{"formula": "melt-quenched amorphous InGaZnO4 (quench rate 270 K/ps)", "case": "O atom (bonded to 3 In and 1 Zn; 2.60 Å from the defect) at an O vacancy holding one H (charge +1; as H on metal; the missing O was bonded to 1 In and 2 Zn; nearest metals Zn at 1.8 Å, In at 2.2 Å, Zn at 2.3 Å, In at 2.8 Å and Ga at 3.1 Å)", "xc": "LAK on r2SCAN geometries", "remark": "such values missed their lab check; a learned potential made the glass; includes a lasting rearrangement of the glass", "¹⁷O quadrupole coupling constant (C_Q) [MHz]": 1.81}